[r²SCAN+rVV10] hydroxylated anatase TiO2(001) with 4.7 terminal OH/nm², reaction O-Ti(OiPr)3* → O-TiH(OiPr)2* + Me2C=O (β-hydride elimination; following O-H* + Ti(OiPr)4 → O-Ti(OiPr)3* + iPrOH; the grafted Ti is bonded to one O and one OH of the surface), 1.28 nm² cell (remark: not checked against measurements; the saddle may be that of another motion): activation energy Ea = 2.18 eV, backward barrier from the adsorbed products = 0.23 eV
[PBEsol ΔSCF on r²SCAN geometries] monoclinic hafnia in P21/c, Al substituting for Hf paired with interstitial Li, charge 0, atom: Al with 5 O at 1.82 to 2.01 Å and 1 Li at 2.37 Å, part of the defect (remark: such values missed their lab check, which had only other elements): Al 2p XPS chemical shift vs. Al on the Hf site (q = -1) = 0.07 eV
[r²SCAN ΔSCF on r²SCAN+rVV10 geometries] Ru(0001) surface with a 1/4 ML p(2×2) oxygen adlayer in hcp hollow sites, C atom (bonded to H, 2 C and Pt) of intact adsorbed Pt(MeCp)Me3, coverage 0.99 per nm² (remark: its lab check passed, but had no case like this; partly dissociated, with a bond stretched by over 18%): C 1s binding energy (referenced to the Fermi level, calibrated to one measured line) = 283.60 eV
[r²SCAN+rVV10] HBr-covered 4H-SiC(11-20) (3.7 HBr per nm², starting from the bare surface), 1.07 nm² cell (remark: this method missed its lab check on level shifts): vacuum level shift relative to the unmodified surface, referenced to the electrostatic potential deep in the slab = 0.29 eV
[r²SCAN] β-silicon nitride, C substituting for N paired with interstitial H, on the N site with 3 Si neighbours at a mean 1.74 Å, net spin 1 μB at charge -1 and 0 μB at charge -2, in a metastable form at charge -1 (remark: one charge is never the lowest (negative U); the pair isn't bound at some charges; such values missed their lab check): Franck–Condon relaxation energy in charge state -1 after a vertical transition from charge state -2 = 1.46 eV, Franck–Condon relaxation energy in charge state -2 after a vertical transition from charge state -1 = 3.09 eV
[ωB97M-V//ωB97X-D3(BJ)] product complex for the gas-phase silylation reaction Al(CH3)3 + Si2Cl6 → Al(SiCl3)(CH3)2 + SiCl3CH3, singlet (remark: not checked against measurements): relative enthalpy ΔH at 298 K (isolated reactants taken as zero) = -77.2 kJ/mol
[r²SCAN+rVV10] adsorbate-free Mo(110), band of the up-and-down vibration of H bonded to three Mo (mixed with the in-plane vibration of H bonded to three Mo; one mode per cell) at the reacting site after the step AlHMe2 → AlMe2* + H*, 1.1 nm² cell (remark: such values missed their lab check in r2SCAN+rVV10; the product may have lower forms): harmonic vibrational wavenumber ν̃ = 1249 cm-1, harmonic wavenumber ν̃ of the deuterated analogue (D instead of H) = 887 cm-1
[HISS] copper interstitial close to the SiO2/Si3N4 interface, 0.5 Å into the amorphous SiO2 from interface 2, bonded to 2 N + 2 O at charge +2, bonded to 1 N + 1 O + 2 Si at charge -1, Fermi level at the VBM of amorphous Si3N4, against fcc Cu (remark: one site in one model; not converged with the cell's size; a hybrid's energy for a metal is a doubtful reference; not checked against measurements): formation energy of the -1 charge state = 6.72 eV
[r²SCAN+rVV10] polar o-HfO2 co-doped with cation-site Y (6.25%) and anion-site H (3.12%), stress-free, one quasi-random Hf30Y2O62H2 cell (remark: not checked against measurements): polycrystalline bulk modulus in the Hill approximation = 221 GPa, GH = 114 GPa
[one-shot HSE06 on r²SCAN+rVV10 orbitals and geometries] free-standing ZrO2 slab (parent phase: tetragonal P42/nmc, orientation: (112), cation layers: 8), indexed on a 3.6 × 3.6 × 5.2 Å cell, bare (remark: not checked against measurements; it may have no barrier to the lower form; only metastable; the k-mesh can miss a band edge): E_vac − E_VBM averaged over both surfaces = 7.11 eV, EA (average of both surfaces) = 1.92 eV
[RPBE + transition-state theory with a kT/h prefactor] Si dangling bond back-bonded to two Si and one O near the HfSiO4/Si(001) interface, 0.6 Å into the Si from interface 2, the lower (001) face of Si against HfSiO4, total charge 0, reaction: Si-H → H in one of that atom's back bonds (remark: one path at one site in one model; the same calculation in HSE06 missed its lab check): log10(k_forward [s⁻¹]), ZPE included, at 125 °C = -10.8, log10(k_forward [s⁻¹]), ZPE included, at 400 °C = -0.9
[DD-RSH-CAM] AlInP2 in P-4m2, Sb substituting for In: zero-phonon line energy E_ZPL for capture of an electron by the defect with charge +2 = 1.28 eV, lattice relaxation energy for electron capture by the +2 charge state = 0.29 eV, mean energy of the phonons coupled to electron capture by a center of charge +2 = 37 meV, lower bound on the HR factor for electron capture at charge +2 = 7.7, classical ΔEb for nonradiative electron capture at charge +2 = 0.86 eV, emission peak energy for radiative electron capture in charge state +2 = 0.99 eV